## NbRuAs (F-43m), cell parameters taken from NbRuSb
GGA-PBEsol results
frequency of the lowest Γ-point optical mode (negative values denote imaginary frequencies): 156.7 cm⁻¹
mean high-frequency relative permittivity: 23.88
mean long-wavelength refractive index: 4.886
birefringence n∥ − n⊥ relative to the optic axis: 0.000

## BaOsO3 (Pm-3m)
LDA results
frequency of the lowest Γ-point optical mode (negative values denote imaginary frequencies): 131.5 cm⁻¹

## Mg2Cd4TeSSe4 (C2/m), (001) biaxial strain, ε = -0.75%
GGA-PBEsol results
frequency of the lowest Γ-point optical mode (negative values denote imaginary frequencies): -32.63 cm⁻¹

## SrCaZnAs2 (Cmc21)
GGA-PBEsol results
frequency of the lowest Γ-point optical mode (negative values denote imaginary frequencies): 77.45 cm⁻¹

## ordered CdGe0.5Si0.5As2 (I-4), at p = 6 GPa
r²SCAN results
frequency of the lowest Γ-point optical mode (negative values denote imaginary frequencies): 37.08 cm⁻¹

## La2Se3 (P-3m1)
r²SCAN+D3(BJ) results
frequency of the lowest Γ-point optical mode (negative values denote imaginary frequencies): 68.44 cm⁻¹
mean high-frequency relative permittivity: 7.119
mean long-wavelength refractive index: 2.668
birefringence n∥ − n⊥ relative to the optic axis: -0.031

## CaScTaAu2 (I-4m2)
GGA-PBEsol results
frequency of the lowest Γ-point optical mode (negative values denote imaginary frequencies): 73.19 cm⁻¹

## Ba2ZrNbO6 (Fm-3m)
LDA results
frequency of the lowest Γ-point optical mode (negative values denote imaginary frequencies): 86.37 cm⁻¹

## K4SiCN4 (C2/m)
GGA-PBEsol results
frequency of the lowest Γ-point optical mode (negative values denote imaginary frequencies): 70.76 cm⁻¹

## Hf4SiC2As (P-6m2)
GGA-PBEsol results
frequency of the lowest Γ-point optical mode (negative values denote imaginary frequencies): 71.03 cm⁻¹
basal-plane resistivity due to electron-phonon scattering at 300 K: 19.80 uOhm cm
phonon resistivity ρph parallel to c at T = 300 K: 46.83 uOhm cm
e-ph coupling constant: 0.264
conduction-electron mean free path at 300 K: 9.397 nm

## Au4Ag3 (I4/mmm)
r²SCAN results
frequency of the lowest Γ-point optical mode (negative values denote imaginary frequencies): 35.85 cm⁻¹

## ordered Mg0.25Cd0.5Zn0.25S (P3m1)
r²SCAN results
frequency of the lowest Γ-point optical mode (negative values denote imaginary frequencies): 34.99 cm⁻¹
isotropic average of the lattice thermal conductivity tensor at 300 K: 7.938 W/mK
κL (⊥ c, 300 K): 9.034 W/mK
direction-averaged lattice contribution to the thermal conductivity at 300 K with every element isotopically pure: 8.201 W/mK

## Rh3Ir (Pm-3m), [001] axis strained uniaxially by -1.5%
r²SCAN results
frequency of the lowest Γ-point optical mode (negative values denote imaginary frequencies): 154.8 cm⁻¹

## hexagonal GeSb4Te7 (P-3m1), +2.4% uniaxial strain along [1-100]
LDA results
frequency of the lowest Γ-point optical mode (negative values denote imaginary frequencies): 15.67 cm⁻¹

## Sc2Ni2Si (Immm), -2.25% biaxial strain in the (001) plane
GGA-PBEsol results
frequency of the lowest Γ-point optical mode (negative values denote imaginary frequencies): 159.9 cm⁻¹

## Pd4NiAu (P4/mmm)
r²SCAN results
frequency of the lowest Γ-point optical mode (negative values denote imaginary frequencies): 32.82 cm⁻¹

## HfSn4Se10 (P-3m1)
r²SCAN+rVV10 results
frequency of the lowest Γ-point optical mode (negative values denote imaginary frequencies): 12.03 cm⁻¹

## MgGa2HfO6 (R3)
GGA-PBEsol results
frequency of the lowest Γ-point optical mode (negative values denote imaginary frequencies): 140.2 cm⁻¹

## Sc5Co4Ni (P4/mmm), [100] axis strained uniaxially by +2.4%
GGA-PBEsol results
frequency of the lowest Γ-point optical mode (negative values denote imaginary frequencies): 63.87 cm⁻¹

## Cs3KLi4O4 (P1)
GGA-PBEsol results
frequency of the lowest Γ-point optical mode (negative values denote imaginary frequencies): 21.46 cm⁻¹
mean high-frequency relative permittivity: 2.982
mean long-wavelength refractive index: 1.727

## Au2GeS3 (Cmc21)
r²SCAN results
frequency of the lowest Γ-point optical mode (negative values denote imaginary frequencies): 32.89 cm⁻¹

## VP4 (C2/c), (100) biaxial strain, ε = -2.4%
GGA-PBEsol results
frequency of the lowest Γ-point optical mode (negative values denote imaginary frequencies): 152.6 cm⁻¹

## MoCr7 (I4/mmm), +2% biaxial strain in the (001) plane, other dimensions held
r²SCAN results
frequency of the lowest Γ-point optical mode (negative values denote imaginary frequencies): 161.7 cm⁻¹

## ScRhSi (P-62m)
GGA-PBEsol results
frequency of the lowest Γ-point optical mode (negative values denote imaginary frequencies): 109.5 cm⁻¹